Calculated properties

Formula, Space group, System, Functional, Remark, Result
α-quartz SiO2(10-10) with 7.6 vicinal silanols per 100 Å², -, "etch step (*O)Si(OH)3 + H2O(g) + H2O(g) → *OH + H2O(g) + Si(OH)4(g) (H2O breaking the last Si-O back bond, with a second H2O as the proton's relay; once the site has reacted with 2 H2O), 1.31 nm² cell", transition-state theory on HSE06-D3(BJ)//r2SCAN+rVV10 with a ωB97M-V cluster correction, r2SCAN+rVV10 missed its lab check on barriers; a higher saddle may lie on the way; other bonds change too; the products lie above the transition state, log10 of the rate constant in s⁻¹ for reaction from the adsorbed state at 25 °C -15.4; log10 of the rate constant in s⁻¹ for reaction from the adsorbed state at 250 °C -3.9; log10 of the rate constant in s⁻¹ for reaction from the adsorbed state at 600 °C 2.2
"AbC BaC-stacked HfSSe on ZrS2, with HfSSe ordered S-Hf-Se from the bottom", -, "sites lettered from the bottom, anions in capitals, strained to a common lattice", rev-vdW-DF2, not checked against measurements, change in electrostatic potential from the bottom vacuum to the top vacuum -24.2 mV; interlayer C-mode frequency (rigid-layer approximation) 14.3 cm-1; rigid-layer LBM frequency 34.8 cm-1
the reaction Ru(chd)(CO)3* → Ru(CO)3* + chd* on Al-terminated RuAl(100) precovered with 22.3 Ru per nm², -, "1.61 nm² cell, chd: 1,3-cyclohexadiene", harmonic transition-state theory on rev-vdW-DF2, "this method missed its lab check on clean surfaces' barriers; the surface itself rearranges; the layer rearranges into a higher form than its reference, and a lower one may exist; an adsorbate's ring lies on the surface, and has nearly left its metal; it may split as it lands; the barrier may be too high, as the path starts above the reactants' lowest state; the program warned about an electronic state; the search may have missed a lower arrangement of the layer; may be too fast, as any rise to the separated fragments isn't counted", log10 of the rate constant of the forward reaction in s⁻¹ at 200 °C 7.3; log10 of the rate constant of the forward reaction in s⁻¹ at 300 °C 8.3; log10 of the rate constant of the forward reaction in s⁻¹ at 400 °C 9.0
Ni(CO)4 adsorbed on Al-terminated Ni2Al3(10-11), -, -, rev-vdW-DF2, this method missed its lab check on binding energies, free energy of adsorption with harmonic vibrational contributions at 200 °C and 10 Pa -0.69 eV; free energy of adsorption with harmonic vibrational contributions at 300 °C and 10 Pa -0.38 eV; free energy of adsorption with harmonic vibrational contributions at 400 °C and 10 Pa -0.07 eV
gas-phase ion-pair formation e⁻ + YH(NEtMe)2 → YH(NEtMe)⁻ + NEtMe⁺ (rearranged) + e⁻, -, -, ωB97M-V//ωB97X-D3(BJ), not checked against measurements, reaction threshold energy from thermochemistry at 0 K 8.18 eV
bare W(110), -, "C atom (bonded to 3 C and Ru) of intact adsorbed Ru(EtCp)2, coverage 0.88 per nm²", r2SCAN on r2SCAN+rVV10 geometries, "partly dissociated, with a bond stretched by over 18%", C Bader charge (ground state) -0.10 e
SiHMe3 adsorbed on bare GaN(10-10), -, "coverage 1.01 per nm², intact", r2SCAN+rVV10, "at best metastable, as a reacted form is lower in r2SCAN+rVV10", closest bonding distance of adsorbate H to surface Ga 1.83 angstrom; maximum adsorption-induced Si–H bond length change 0.042 angstrom; maximum adsorption-induced Si–C bond length change -0.015 angstrom
reaction Ru(Me-amd)2(CO)2* → Ru(Me-amd)(CO)2* + Me-amd* on Ru(10-15) precovered with 5.9 NH per nm², -, "1.69 nm² cell, Me-amd: N,N'-dimethylacetamidinate", harmonic transition-state theory on RPBE//rev-vdW-DF2, "the layer rearranges into a higher form than its reference, and a lower one may exist; the search may have missed a lower arrangement of the layer; may be too fast, as any rise to the separated fragments isn't counted", "log10 of the reactive sticking probability at 300 °C, assuming no blocking by the layer -26.0"
Ir, "Fm-3m, No. 225", "(110) surface plane, 16.3 Å slab, with a stepped cut in a cell of 2.72 × 7.69 Å, for the Ir atom 1.23 Å below the outermost atom", DFT-r2SCAN, r2SCAN probably overstates the clean faces' magnetism, partial charge from Bader analysis 0.00 e; nearest-neighbour Ir-Ir distance 2.633 angstrom
zinc-blende GaAs, F-43m, "N on As's site next to O on As's site, charge +1, Cs symmetry, local vibrational mode: the 2nd highest of 6", DFT-r2SCAN, -, "harmonic frequency ω 434 cm-1; harmonic vibrational frequency (64-site supercell, single k-point) 437 cm-1; localised-mode wavenumber in the harmonic approximation for ¹⁵N rather than ¹⁴N on the defect's N site 421 cm-1"
F-terminated Ge(100)-(2×1) (one F per dimer atom), -, "etch step Br2(g) → Br (on a further Ge and a further Ge) + Br (on the site's own Ge), with the surface's Ge-Ge parted, and Ge-F formed (the first reaction of Br2 near the Ge-Ge back bond of (*Ge)2GeF2; once the site has reacted with 1 F2), 1.28 nm² cell", transition-state theory on HSE06-D3(BJ)//r2SCAN+rVV10, r2SCAN+rVV10 missed its lab check on barriers; another bond may react more easily, "base-10 logarithm of the reaction rate in s⁻¹ per unoccupied site, starting from the gaseous reactant at 1 Torr and 25 °C -5.1; base-10 logarithm of the reaction rate in s⁻¹ per unoccupied site, starting from the gaseous reactant at 1 Torr and 250 °C -2.2; base-10 logarithm of the reaction rate in s⁻¹ per unoccupied site, starting from the gaseous reactant at 1 Torr and 600 °C -0.5; log10 of the rate constant in s⁻¹ for reaction from the adsorbed state at 25 °C 1.3; log10 of the rate constant in s⁻¹ for reaction from the adsorbed state at 250 °C 5.9; log10 of the rate constant in s⁻¹ for reaction from the adsorbed state at 600 °C 8.3"
beta-Ga2O3, -, "Zn_Ga–Fe_Ga complex, charge -1, spin 5/2, on the Ga site with 4 O at a mean 1.84 Å and the Ga site with 6 O at a mean 2.00 Å, about C1 symmetry, nucleus: Zn with 4 O at 1.92 to 1.96 Å, part of the defect, 3.27 Å from the atom with the most spin", DD-PBE0 on HSE06 geometries, the isotropic part lacks core polarization, isotropic part of the zinc-67 hyperfine coupling 0.88 MHz; axial component (A∥ − A_iso)/2 of the ⁶⁷Zn hyperfine tensor 0.25 MHz
gaseous BCl2(NiPr2), -, name: dichloro(diisopropylamino)borane, G0W0@ωB97X-D3(BJ)//ωB97X-D3(BJ), not checked against measurements, "vertical ionization energy from occupied level 24 (counted from the HOMO, degenerate levels as one) 28.6 eV"
"diamond(100)-(2×1), with one H on each dimer atom, after adsorbing 3.0 HCl per nm²", -, "removal of one surface atom as CH2(g), 1.01 nm² cell", HSE06//r2SCAN+rVV10, "not checked against measurements; a rebuilt layer, which a real surface needn't reach; an upper bound", "ΔE_removal at the most favorable site found, with any ligands drawn from the surface 6.15 eV"
clean Ag(111), -, "ordered monolayer of the alkyne C10H18 (R-C≡CH → RCC* + ½ H2, R = octyl), 3.97 molecules per nm², 2 per cell", rev-vdW-DF2, -, tail gauche bond count 0 per cell; average number of molecule–surface bonds 3.5 per molecule; average length of the bonds between the molecule's carbon and surface silver 2.36 angstrom
phosphosilicate glass (PSG) with P:Si = 1:8 (Si32P4O74 model), -, "reaction P-O + CH3OH → P-OCH3 + H-O of one molecule with one P-O bond, at one 1.56 Å bond picked as typical, with the attacked P bonded to 4 O, and the leaving O to 1 P and 1 Si at an angle of 144° to the bond", r2SCAN+rVV10, this method missed its lab check on reaction energies; the glass is a bond-switching model, "energy change on reaction, starting from the free gas and the gas-free glass (negative when favoured) -0.13 eV"
gaseous Co(CO)(NO)(PH3), -, name: carbonyl(nitrosyl)(phosphine)cobalt, ωB97M-V//ωB97X-D3(BJ), spin-contaminated, contribution of cobalt 3d atomic orbitals to the molecular orbital that loses an electron on vertical ionization 79 %; contribution of nitrogen 2p atomic orbitals to the molecular orbital that loses an electron on vertical ionization 7 %; contribution of oxygen 2p atomic orbitals to the molecular orbital that loses an electron on vertical ionization 4 %; root-mean-square (RMS) radius of the orbital from which the electron is removed in vertical ionization 1.2 angstrom
"amorphous multicomponent oxide with In, Ga and Zn cations in a mole ratio of 4:2:3", -, "O atom (neighbours Ga at 1.97 Å (which has 6 O), In at 2.10 Å (5 O), In at 2.11 Å (4 O); 3.18 Å from the defect) at an O vacancy with one H 3.1 Å away (charge 0; as H on metal; the missing O was bonded to 1 In, 1 Ga and 2 Zn; the metals nearest to the vacant site are Zn at 1.9 Å, In at 2.2 Å, In at 2.4 Å, Ga at 2.7 Å and Ga at 3.4 Å)", LAK on r2SCAN geometries, not checked against measurements; a learned potential made the glass; it may ionize in a larger cell; this form is never the stable one in HSE06, isotropic ¹⁷O hyperfine constant a_iso -71.3 MHz; principal ¹⁷O HFCC (smallest in magnitude) -61.6 MHz; ¹⁷O HFC tensor principal value of intermediate magnitude -61.8 MHz; principal ¹⁷O hyperfine coupling constant of largest magnitude -90.4 MHz
gaseous TiCl4(OMe2), -, name: tetrachloro(dimethyl ether)titanium, binary-encounter-Bethe (BEB) theory on G0W0 levels//ωB97X-D3(BJ), not checked against measurements, total electron-impact ionization cross section at 100 eV 24.2 Å²; total electron-impact ionization cross section at 200 eV 19.1 Å²; total electron-impact ionization cross section at 500 eV 11.1 Å²; total electron-impact ionization cross section at 1000 eV 6.73 Å²
In-Zn-O in the amorphous phase (In:Zn at. ratio 1:3), -, "O atom (bonded to 4 Zn; 1.59 Å from the defect) at interstitial H (charge -1; as a hydroxyl; nearest metals Zn at 2.2 Å, Zn at 2.4 Å, Zn at 2.5 Å, Zn at 2.5 Å and Zn at 2.6 Å)", DFT-r2SCAN, "not checked against measurements; a learned potential made the glass; it may ionize in a larger cell; metals trap two of the electrons, and in HSE06 such forms are almost never as stable as charge +1; without the cell's charged background, about 0.2 eV higher per unit of positive charge; with the core hole its sign may differ", initial-state O 1s core-level binding energy shift relative to the O average in the defect-free film -0.27 eV; initial-state O 1s core-level shift (CLS) from the same atom's binding energy in the pristine structure -0.87 eV
reaction of Rh(CH3O)F5 with CH3OH to form Rh(CH3O)2F4 and HF in the gas phase, -, -, ωB97M-V//ωB97X-D3(BJ), this method missed its lab check on activation energies; spin-contaminated; a ground state's spin is unsure, ΔH‡ for the quartet channel at T = 298 K referenced to the isolated reactants -27.4 kJ/mol
"restructured fluorinated hexagonal La2O3(0001) bearing F, with 5.0 HF nm⁻² adsorbed", -, "removal of one surface atom as H2O(g), 1.20 nm² cell", rev-vdW-DF2//r2SCAN+rVV10, "not checked against measurements; a rebuilt layer, which a real surface needn't reach; an upper bound", "ΔE_removal at the most favorable site found, with any ligands drawn from the surface 1.34 eV"
"0/−1 couple [Cu(C5H7O2)2(H2O)]/[Cu(C5H7O2)2]⁻ in water, with H2O released", -, "ligand, in any protonation state: acetylacetonate", r2SCAN-D4/SMD//B3LYP-D4 with 12 explicit outer waters, the method's mean absolute error on like measurements is 0.30 V, standard electrode potential vs SHE -0.59 V
"AlN(0001), with three F for every four top Al atoms", -, "surface Al atom (bonded to 3 N and F; 1.8 Å below the adsorbate-free surface's top heavy atom; one of 2 alike) beside reacted HBr (split into Br (on Al) and H (on F)), coverage 1.00 per nm²", PBEsol ΔSCF on r2SCAN+rVV10 geometries, "its lab check passed, but had no case like this; the slab has an unscreened polarization field; the slab's own field lowers the top's lines by roughly 0.55 eV against the substrate's; its calibration, in a metal, may not carry over; other products may be lower", binding energy Eb of the aluminum 2p3/2 level with respect to the vacuum level of the surface without adsorbates (calibrated to one measured line) 80.79 eV
a shorted capacitor of polar (Pca21) Hf0.5Zr0.5O2 (001) between TiC(110) electrodes, -, "8 cation planes thick, ordered alloy, rock-salt TiC strained to fit the film, single domain, polarization counted from cubic fluorite, planes counted from the interface that the polarization points away from", r2SCAN+rVV10, not checked against measurements; an electrode reconstructed; an interface reacted, average cation Bader charge in cation layer 7 2.64 e; average cation Bader charge in cation layer 8 2.40 e
"aqueous conversion of [Ce(C10H12N2O8)(H2O)2] (distorted dodecahedral, singlet, ligand bound by 2 amine N and 4 carboxyl O) to [Ce(C10H12N2O8)(H2O)3] (tricapped trigonal prismatic, singlet, ligand bound by 2 amine N and 4 carboxyl O)", -, "balanced by liquid water; ligand, in any protonation state: ethylenediaminetetraacetate", ωB97M-V/SMD//B3LYP-D4 with no outer waters, not checked against measurements, standard Gibbs energy change at 25 °C 34.0 kJ/mol
"amorphous multicomponent oxide with In, Ga and Zn cations in a mole ratio of 1:1:4", -, O vacancy (charge +1), HSE06 on r2SCAN geometries, not checked against measurements; a learned potential made the glass; such forms are almost never the stable ones; some sites may ionize in a larger cell, "total In, Ga and H hyperfine broadening of the ESR signal (1σ), average of 22 sites 76.5 mT; total In, Ga and H hyperfine broadening of the ESR signal (1σ), lowest of 22 sites 3.5 mT; rms width of the whole ESR spectrum from In, Ga and H hyperfine splittings (largest of 22 sites) 461.4 mT; site-to-site variability (1σ) of the overall EPR envelope width, taken as a standard deviation, from In, Ga and H hyperfine structure (22 sites) 104.5 mT"
transition state of the gas-phase ligand exchange SiCl(CH3)3 + SiCl(CH3)3 → SiCl2(CH3)2 + Si(CH3)4, -, "singlet path, step 1 of 2", ωB97X-D3(BJ), -, magnitude of ν_imag 165 cm-1; r_H–Si (extra reactant–reactant bond) 1.91 angstrom; Mayer bond order (MBO) of the additional H–Si bond linking the reactants 0.17; r_H–Cl (extra reactant–reactant bond) 1.98 angstrom; Mayer bond order (MBO) of the additional H–Cl bond linking the reactants 0.20; sum of Hirshfeld atomic charges Σq over the fragment from reactant 1 0.13 e
Li substituting for Zr in amorphous Cu50Zr50, -, mean over sites, RPBE on r2SCAN geometries, the same calculation in r2SCAN missed its lab check; a learned potential made the glass; only 1 site gave a value; sites were chosen for an easy hop of the host's atom, "vacancy-assisted diffusion activation energy measured from the Zr self-diffusion value (difference of migration barriers, less the binding to the vacancy) -0.04 eV"
"fluorinated wurtzite ZnO(10-10), with 11.9 F per nm²", -, "etch step HBr(g) → Br (on 2 Zn) + H (on 1 O), with the surface's O-Zn formed, and F-Zn and O-Zn parted (HBr splitting its H-Br bond, starting over Zn and O), 1.34 nm² cell", rev-vdW-DF2//r2SCAN+rVV10, "not checked against measurements; other bonds change too; the surface is metastable, as it has a lower form", "ΔE_min of the same dissociation, separated reactants → lowest product found, any bonding -1.34 eV"
"Si–H bond-breaking reaction of Si(GeH3)3–H, a cluster model for SiGe, with NH2O⁻(aq)", -, "3 further explicit waters, etchant at 1 mol/L, associative path", ωB97M-V/C-PCM//B3LYP-D4, this method missed its lab check, Gibbs free energy barrier at 25 °C (largest rise from the reactants or any preceding minimum) 81.8 kJ/mol; common logarithm of the transition-state theory (TST) rate per bond per second in 1 molar etchant at 25 °C -1.5
4H-SiC, "P63mc, No. 186", "Ge_Si–F_C complex, 4H polytype, charge 0, spin 1/2, on the hexagonal site of Si and the quasi-cubic site of C, about C1 symmetry", DD-PBE0 on HSE06 geometries, -, total net spin on carbon atoms 0.27 electrons; total net spin on fluorine atoms 0.02 electrons; total net spin on germanium atoms 0.01 electrons; total net spin on silicon atoms 0.70 electrons